Calculated properties

According to r2SCAN+rVV10, triclinic Rb4OsN3 (space group P-1, No. 2) has an electron mass (at 17° from [1−10]) of 0.75 m_e, an electron mass (at 5° from [110]) of 1.1 m_e and an electron mass (at 17° from the normal to the ab plane) of 1.9 m_e.

At the r2SCAN meta-GGA level, orthorhombic Rb2Si3B2O10 (space group Fdd2, No. 43) shows an electron mass (along c) of 0.48 m_e, an electron mass (along b) of 0.50 m_e and an electron mass (along a) of 0.52 m_e.